Computed values

formula  functional  remark  result
β-In0.25Ga1.75O3/β-Al0.75In0.5Ga0.75O3 on β-Al0.75In0.5Ga0.75O3(001)  a dielectric-dependent hybrid + spin-orbit coupling  this method failed a lab check: barrier for holes  barrier height for holes going from β-In0.25Ga1.75O3 to β-Al0.75In0.5Ga0.75O3 -0.0602 eV
junction between GaN and Ga0.875In0.125N, strained to ZnO (0001)  HSE06 + spin-orbit coupling  this method failed a lab check: barrier for holes  barrier height for holes going from GaN to Ga0.875In0.125N -0.0589 eV
β-Al0.25Ga1.75O3/β-Al0.5In0.25Ga1.25O3 on β-Al0.25Ga1.75O3(001)  a dielectric-dependent hybrid + spin-orbit coupling  this method failed a lab check: barrier for holes  barrier height for holes going from β-Al0.25Ga1.75O3 to β-Al0.5In0.25Ga1.25O3 -0.0758 eV
junction between Pb0.5Ba0.5TiO3 and KNb0.75Ta0.25O3, strained to Ba0.5Pb0.5Zr0.5Ge0.5O3 (001)  a dielectric-dependent hybrid + spin-orbit coupling  -  barrier height for holes going from Pb0.5Ba0.5TiO3 to KNb0.75Ta0.25O3 0.677 eV; calculated band gap of Pb0.5Ba0.5TiO3 2.62 eV; calculated band gap of KNb0.75Ta0.25O3 2.96 eV
junction between ZnO and Zn0.875Mg0.125O, strained to GaN (0001)  HSE06 + spin-orbit coupling  this method failed a lab check: barrier for holes  barrier height for holes going from ZnO to Zn0.875Mg0.125O 0.102 eV
NaTaO3/Ba0.5Sr0.5TiO3 on Ba0.5Sr0.5TiO3(001)  a dielectric-dependent hybrid + spin-orbit coupling  -  barrier height for holes going from NaTaO3 to Ba0.5Sr0.5TiO3 -0.515 eV; calculated band gap of NaTaO3 4.22 eV; calculated band gap of Ba0.5Sr0.5TiO3 3.29 eV
Al0.25Ga0.75As0.375Sb0.625/In0.5Al0.375Ga0.125As on InP(001)  HSE06 + spin-orbit coupling  -  barrier height for holes going from Al0.25Ga0.75As0.375Sb0.625 to In0.5Al0.375Ga0.125As 0.608 eV; calculated band gap of In0.5Al0.375Ga0.125As 1.19 eV
junction between β-Ga0.75Al1.25O3 and β-Ga1.75Al0.25O3, strained to β-Ga1.75Al0.25O3 (−201)  a dielectric-dependent hybrid + spin-orbit coupling  this method failed a lab check: barrier for holes  barrier height for holes going from β-Ga0.75Al1.25O3 to β-Ga1.75Al0.25O3 -0.262 eV
NaNbO3/CaZrO3 on GdScO3(001)  a dielectric-dependent hybrid + spin-orbit coupling  -  barrier height for holes going from NaNbO3 to CaZrO3 0.499 eV; calculated band gap of NaNbO3 3.26 eV; calculated band gap of CaZrO3 6.20 eV
Al0.8125Ga0.1875N/Al0.5Ga0.5N on AlN(10−10)  HSE06 + spin-orbit coupling  this method failed a lab check: barrier for holes  barrier height for holes going from Al0.8125Ga0.1875N to Al0.5Ga0.5N -0.280 eV
Sr0.5Pb0.5HfO3/BaSn0.5Ge0.5O3 on PbHf0.25Sn0.75O3(001)  a dielectric-dependent hybrid + spin-orbit coupling  -  barrier height for holes going from Sr0.5Pb0.5HfO3 to BaSn0.5Ge0.5O3 0.888 eV; calculated band gap of Sr0.5Pb0.5HfO3 4.23 eV; calculated band gap of BaSn0.5Ge0.5O3 1.74 eV
junction between Ga0.5625Al0.4375N and AlN, strained to AlN (10−10)  HSE06 + spin-orbit coupling  this method failed a lab check: barrier for holes  barrier height for holes going from Ga0.5625Al0.4375N to AlN 0.528 eV
junction between BaTi0.75Sn0.25O3 and Sr0.5Ba0.5TiO3, strained to BaTi0.75Sn0.25O3 (001)  a dielectric-dependent hybrid + spin-orbit coupling  -  barrier height for holes going from BaTi0.75Sn0.25O3 to Sr0.5Ba0.5TiO3 -0.312 eV; calculated band gap of BaTi0.75Sn0.25O3 3.47 eV; calculated band gap of Sr0.5Ba0.5TiO3 3.17 eV
junction between Al0.1875Ga0.8125As0.6875Sb0.3125 and Al0.125Ga0.875As0.5Sb0.5, strained to InP (001)  HSE06 + spin-orbit coupling  -  barrier height for holes going from Al0.1875Ga0.8125As0.6875Sb0.3125 to Al0.125Ga0.875As0.5Sb0.5 -0.0810 eV; calculated band gap of Al0.1875Ga0.8125As0.6875Sb0.3125 0.905 eV
junction between ZnS and AlP, strained to Al0.3125Ga0.6875P (110)  HSE06 + spin-orbit coupling  -  barrier height for holes going from ZnS to AlP -0.641 eV; calculated band gap of ZnS 3.23 eV; calculated band gap of AlP 2.21 eV
In0.3125Al0.6875N/AlN on Al0.0625Ga0.9375N(0001)  HSE06 + spin-orbit coupling  this method failed a lab check: barrier for holes  barrier height for holes going from In0.3125Al0.6875N to AlN 0.578 eV
junction between CdS0.25Se0.4375Te0.3125 and GaSb, strained to GaSb (110)  HSE06 + spin-orbit coupling  -  barrier height for holes going from CdS0.25Se0.4375Te0.3125 to GaSb -1.12 eV; calculated band gap of CdS0.25Se0.4375Te0.3125 1.17 eV; calculated band gap of GaSb 0.593 eV
junction between Ga0.8125Al0.1875N and Ga0.5Al0.5N, strained to Ga0.8125Al0.1875N (0001)  HSE06 + spin-orbit coupling  this method failed a lab check: barrier for holes  barrier height for holes going from Ga0.8125Al0.1875N to Ga0.5Al0.5N 0.238 eV
β-Al1.25Ga0.75O3/β-Al1.5In0.25Ga0.25O3 on β-Al0.5Ga1.5O3(010)  a dielectric-dependent hybrid + spin-orbit coupling  this method failed a lab check: barrier for holes  barrier height for holes going from β-Al1.25Ga0.75O3 to β-Al1.5In0.25Ga0.25O3 0.122 eV
junction between Na0.5K0.5TaO3 and SrHfO3, strained to KTaO3 (001)  a dielectric-dependent hybrid + spin-orbit coupling  -  barrier height for holes going from Na0.5K0.5TaO3 to SrHfO3 0.232 eV; calculated band gap of Na0.5K0.5TaO3 3.86 eV; calculated band gap of SrHfO3 6.31 eV
junction between Ga0.5625Al0.4375Sb and ZnTe0.875Se0.125, strained to GaSb (110)  HSE06 + spin-orbit coupling  -  barrier height for holes going from Ga0.5625Al0.4375Sb to ZnTe0.875Se0.125 0.675 eV; calculated band gap of Ga0.5625Al0.4375Sb 1.11 eV; calculated band gap of ZnTe0.875Se0.125 1.75 eV
junction between Sr0.5Ca0.5Hf0.5Sn0.5O3 and SrZrO3, strained to SrZrO3 (001)  a dielectric-dependent hybrid + spin-orbit coupling  -  barrier height for holes going from Sr0.5Ca0.5Hf0.5Sn0.5O3 to SrZrO3 -0.141 eV; calculated band gap of Sr0.5Ca0.5Hf0.5Sn0.5O3 6.42 eV; calculated band gap of SrZrO3 5.93 eV
junction between LaScO3 and KSb0.5Ta0.5O3, strained to GdScO3 (001)  a dielectric-dependent hybrid + spin-orbit coupling  -  barrier height for holes going from LaScO3 to KSb0.5Ta0.5O3 0.583 eV; calculated band gap of LaScO3 6.21 eV; calculated band gap of KSb0.5Ta0.5O3 5.16 eV
junction between SrTi0.75Sn0.25O3 and LaGaO3, strained to SrTiO3 (001)  a dielectric-dependent hybrid + spin-orbit coupling  -  barrier height for holes going from SrTi0.75Sn0.25O3 to LaGaO3 0.0226 eV; calculated band gap of SrTi0.75Sn0.25O3 3.81 eV; calculated band gap of LaGaO3 5.78 eV